compound; case; method; result
second intermediate in the aqueous cleavage of the Si-O bond of Si(CH3)F2-OSiH3 (a cluster model of a low-k organosilicate) by acid hydrolysis with H3O⁺; "3 further explicit waters, etchant at 1 mol/L, associative path; at this point: adduct"; ωB97M-V/SMD//B3LYP-D4; "WBI(Si–O_leaving) 0.33; IAO atomic charge at the Si centre 1.91 e; IAO charge on the leaving O -0.84 e"
second intermediate in the aqueous cleavage of the Si-O bond of Si(OH)3-OAs(OH)2 (a cluster model of arsenic-doped oxide) by HF with HCl; "3 further explicit waters, etchant at 1 mol/L, its parts already together, associative path; at this point: adduct"; ωB97M-V/SMD//B3LYP-D4; "WBI(Si–O_leaving) 0.55; IAO atomic charge at the Si centre 1.93 e; IAO charge on the leaving O -0.80 e; bond order (Wiberg) of the new Si–F linkage 0.52"
second transition state in the aqueous cleavage of the Si-O bond of Si(OH)3-OC(O)CH3 (a cluster model of deposited SiO2) by HF; "3 further explicit waters, etchant at 1 mol/L, associative path; at this point: H transfer"; ωB97M-V/SMD//B3LYP-D4; "WBI(Si–O_leaving) 0.44; IAO atomic charge at the Si centre 1.94 e; IAO charge on the leaving O -0.66 e"
third reaction intermediate for H3PO4-induced rupture of the Si-O bond in a SiF3-OSiH3 cluster representing SiO2, in aqueous solution; "4 further explicit waters, etchant at 1 mol/L, associative path; at this point: adduct"; ωB97M-V/SMD//B3LYP-D4; "WBI(Si–O_leaving) 0.43; IAO atomic charge at the Si centre 1.96 e; IAO charge on the leaving O -0.84 e"
the fourth transition state in the aqueous cleavage of the Si-O bond of Si(OSiH3)2(OH)-OH (a cluster model of SiO2) by water; "3 further explicit waters, in pure water, associative path; at this point: Si-O breaks"; ωB97M-V/SMD//B3LYP-D4; "WBI(Si–O_leaving) 0.22; IAO atomic charge at the Si centre 1.90 e; IAO charge on the leaving O -0.75 e"
the second transition state in the aqueous cleavage of the Si-O bond of Si(OH)3-OSn(OH)3 (a cluster model of a silicate of Sn) by water; "3 further explicit waters, in pure water, associative path; at this point: H transfer"; ωB97M-V/SMD//B3LYP-D4; "WBI(Si–O_leaving) 0.58; IAO atomic charge at the Si centre 1.88 e; IAO charge on the leaving O -0.84 e"
intermediate in the aqueous cleavage of the Si-O bond of Si(OH)3-OB(OH)2 (a cluster model of borosilicate glass) by F⁻ with NH4⁺; "3 further explicit waters, etchant at 1 mol/L, its parts already together, associative path; at this point: adduct"; ωB97M-V/SMD//B3LYP-D4; "WBI(Si–O_leaving) 0.53; IAO atomic charge at the Si centre 1.92 e; IAO charge on the leaving O -0.89 e; bond order (Wiberg) of the new Si–F linkage 0.47"
first transition state for cleavage of the Si–O bond in the SiO2 cluster model Si(OSiH3)(OH)2-OSiH3 by OH⁻ in aqueous solution; "1 further explicit water, etchant at 1 mol/L, associative path; at this point: Si-O forms and H transfer"; ωB97M-V/SMD//B3LYP-D4; "WBI(Si–O_leaving) 0.64; IAO atomic charge at the Si centre 1.89 e; IAO charge on the leaving O -1.03 e; Wiberg index of the developing Si···O bond 0.21"
the first transition state in the aqueous cleavage of the Si-O bond of Si(CH2CH2CF3)(CH3)2-OSiH3 (a cluster model of a silylated oxide or low-k film) by acid hydrolysis with H3O⁺; "3 further explicit waters, etchant at 1 mol/L, associative path; at this point: Si-O forms and H transfer"; ωB97M-V/SMD//B3LYP-D4; "WBI(Si–O_leaving) 0.43; IAO atomic charge at the Si centre 1.50 e; IAO charge on the leaving O -0.85 e; Wiberg index of the developing Si···O bond 0.23"
the second intermediate in the aqueous cleavage of the Si-O bond of Si(OSiH3)F2-OSiH3 (a cluster model of SiO2) by F⁻; "1 further explicit water, etchant at 1 mol/L, associative path; at this point: adduct"; ωB97M-V/SMD//B3LYP-D4; "WBI(Si–O_leaving) 0.58; IAO atomic charge at the Si centre 1.94 e; IAO charge on the leaving O -1.03 e"
second transition state in the aqueous cleavage of the Si-O bond of Si(OH)3-OB(OH)2 (a cluster model of borosilicate glass) by OH⁻ with N(CH3)4⁺; "3 further explicit waters, etchant at 1 mol/L, its parts already together, associative path; at this point: Si-O breaks"; ωB97M-V/SMD//B3LYP-D4; "WBI(Si–O_leaving) 0.24; IAO atomic charge at the Si centre 1.89 e; IAO charge on the leaving O -0.86 e"
first transition state for cleavage of the Si–O bond in the SiO2 cluster model Si(OH)2F-OSi(OH)3 by HF2⁻ in aqueous solution; "1 further explicit water, etchant at 1 mol/L, associative path; at this point: Si-F forms"; ωB97M-V/SMD//B3LYP-D4; "WBI(Si–O_leaving) 0.71; IAO atomic charge at the Si centre 1.97 e; IAO charge on the leaving O -1.03 e; Wiberg index of the developing Si···F bond 0.20"
first TS for hydrolysing the Si-O bond of the Si(OSiH3)F2-OSiH3 cluster, a model of SiO2, in acid with H3O⁺ in water; "1 further explicit water, etchant at 1 mol/L, associative path; at this point: Si-O forms"; ωB97M-V/SMD//B3LYP-D4; "WBI(Si–O_leaving) 0.76; IAO atomic charge at the Si centre 2.02 e; IAO charge on the leaving O -1.02 e; Wiberg index of the developing Si···O bond 0.21"
the third transition state in the aqueous cleavage of the Si-O bond of SiF3-OHf(OH)3 (a cluster model of a silicate of Hf) by water (helped by H3PO4); "3 further explicit waters, etchant at 1 mol/L, associative path; at this point: Si-O forms"; ωB97M-V/SMD//B3LYP-D4; "WBI(Si–O_leaving) 0.53; IAO atomic charge at the Si centre 2.01 e; IAO charge on the leaving O -0.84 e; Wiberg index of the developing Si···O bond 0.04"
third transition state in the aqueous cleavage of the Si-O bond of Si(OSiH3)2(OH)-OH (a cluster model of SiO2) by HO2⁻ (keeping its O-O bond); "3 further explicit waters, etchant at 1 mol/L, associative path; at this point: Si-O breaks"; ωB97M-V/SMD//B3LYP-D4; "WBI(Si–O_leaving) 0.25; IAO atomic charge at the Si centre 1.87 e; IAO charge on the leaving O -0.75 e"
third transition state in the aqueous cleavage of the Si-O bond of SiF3-OSiH3 (a cluster model of SiO2) by water (helped by acetic acid); "3 further explicit waters, etchant at 1 mol/L, associative path; at this point: 2 H transfers"; ωB97M-V/SMD//B3LYP-D4; "WBI(Si–O_leaving) 0.44; IAO atomic charge at the Si centre 1.96 e; IAO charge on the leaving O -0.88 e"